Calculated properties

Crystal & Symmetry & Method & Remark & Result \\
\hline
L10 NiFe & P4/mmm & PBEsol & - & formation energy -0.06 eV/atom \\
HfVTiO6 & P3m1 & MACE-MPA-0 (machine-learned potential) & without LO-TO splitting & highest zone-center phonon frequency 588 cm-1 \\